DFT results

Formula  Symmetry  Functional  Incompressibility [GPa]  measured
bcc K  -  vdW-DF2  4  bulk modulus 3.2 GPa (bcc, 298 K)
Mn2N  No. 63  r2SCAN  117  -
CaCoO(AsO4)  No. 19  r2SCAN+U  83  -
Na  Im-3m  rev-vdW-DF2  8  bulk modulus 6.4 GPa (298 K)
Ti6Co7Ga16  No. 139  r2SCAN  135  -
Rb  No. 229  HSE06+D3  3  bulk modulus 2.5 GPa (bcc)
CaLa2SnO  No. 123  r2SCAN+rVV10  70  -
V5Cr3  No. 123  r2SCAN  167  -
Fe6GaB2  No. 71  r2SCAN  184  -
Rh5PtGa4  No. 123  r2SCAN  217  -